1. Mg2Si2P2SbAs (P1, #1): r²SCAN+D4 hole effective mass (harmonic mean over directions) 0.299 m₀, maximum zone-centre phonon frequency ω_max of the modelled cell 469.7 cm-1
2. Cu2SiS3 (Imm2, #44): TM (remark: doubtful) hole effective mass (harmonic mean over directions) 1.212 m₀
3. Sr2CaO3 (P-3m1, #164): WC hole effective mass (harmonic mean over directions) 0.800 m₀
4. CsKCaBrI3 (Imm2, #44): PBEsol (remark: doubtful) hole effective mass (harmonic mean over directions) 1.697 m₀
5. CaMgPt2O6 (R3, #146): PBEsol hole effective mass (harmonic mean over directions) 1.927 m₀, arithmetic mean of the Voigt and Reuss shear moduli 68.26 GPa, polycrystalline Young's modulus (Hill) 181.7 GPa, c11 292.8 GPa, c12 154.7 GPa
6. BeMgSn2As4 (I-42m, #121): r²SCAN hole effective mass (harmonic mean over directions) 0.138 m₀
7. NaKSe (P4/nmm, #129): PBEsol hole effective mass (harmonic mean over directions) 1.418 m₀
8. RhScBr6 (C2, #5): N12 (remark: doubtful) hole effective mass (harmonic mean over directions) 3.175 m₀
9. CdHg2In3Sb3O3 (Cm, #8): r²SCAN (remark: doubtful) hole effective mass (harmonic mean over directions) 0.311 m₀
10. YSbS3 (P21/m): r²SCAN hole effective mass (harmonic mean over directions) 0.721 m₀
11. Sb2STeSe (P2/m, #10): LDA (remark: doubtful) hole effective mass (harmonic mean over directions) 0.164 m₀
12. Cs2K3NaH4Br2 (Amm2, #38): WC (remark: doubtful) hole effective mass (harmonic mean over directions) 2.316 m₀